Simulation summary

[r²SCAN] TmV17B36 (P6/mmm), (0001) surface: specific surface energy = 3.15 J/m^2
[r²SCAN] Zr3Pt2CuIn2Sb (Cm), (100) surface (remark: may be polar): specific surface energy = 1.67 J/m^2
[r²SCAN] (110) cubic MnNb surface (Pm-3m), NM calculation: specific surface energy = 2.95 J/m^2
[r2SCAN+rVV10] (111) cubic AgBa2Sb surface (Fm-3m): specific surface energy = 0.58 J/m^2
[r2SCAN+U] (100) orthorhombic TaSn8Ti3O16 surface (C222): specific surface energy = 0.24 J/m^2
[r²SCAN] (101) orthorhombic Ni3Zr2Si5 surface (Ibam), NM calculation: specific surface energy = 1.19 J/m^2
[r²SCAN] Ba12HgPt5O18 (P-1), (231) surface: specific surface energy = 0.64 J/m^2
[GGA-PBEsol] (0001) hexagonal Zr5As3O surface (P6_3/mcm): specific surface energy = 1.47 J/m^2